DFT results

Formula & Symmetry & Theory & Remark & Result \\
\hline
In$_{2}$Ga$_{5}$Al & P$\bar{1}$ & r²SCAN & metallic, and in good metals electrons carry most of the heat & bulk-to-shear modulus ratio 2.76; longitudinal speed of sound 3.53 km s⁻¹; transverse sound velocity 1.75 km s⁻¹; mean sound speed 1.96 km s⁻¹; Θ$_{D}$ 213 K; κ$_{L}$,min 0.52 W m-1 K-1 \\
UFeAs & C2/m & r²SCAN & - & magnetization M 0.00 μ_B/atom \\
Ag6NbF12 & R-3 & r²SCAN & metallic, and in good metals electrons carry most of the heat & bulk-to-shear modulus ratio 9.47; longitudinal speed of sound 3.07 km s⁻¹; transverse sound velocity 0.93 km s⁻¹; mean sound speed 1.06 km s⁻¹; Θ$_{D}$ 126 K; κ$_{L}$,min 0.44 W m-1 K-1 \\
Sr6MgW4O18 & P1 & r²SCAN+U & - & mean Bader charge on strontium atoms 1.64 e; mean Bader charge on magnesium atoms 1.76 e; mean Bader charge on tungsten atoms 2.90 e; mean Bader charge on oxygen atoms -1.29 e \\
K$_{2}$CuPt$_{2}$O$_{6}$ & C2/m & r²SCAN+U & - & magnitude of the Cu quadrupole coupling constant 124 MHz; highest zero-field quadrupole resonance frequency of the Cu nuclei 62.5 MHz \\
Ti$_{3}$Ru$_{2}$Pt & P4/mmm & r²SCAN & - & mean Bader charge on titanium atoms 1.47 e; mean Bader charge on ruthenium atoms -1.41 e; mean Bader charge on platinum atoms -1.61 e \\
SrYZn$_{4}$ & P6/mmm & r²SCAN & - & width of the hyperbolic frequency range 0.00 eV; average interband ε₂ between 800 and 2500 nm 26 \\
Sr$_{2}$PdPtN$_{2}$ & Pmmm & r²SCAN & - & worst-axis ρ$_{0λ}$ 495 ×10⁻¹⁶ Ω m² \\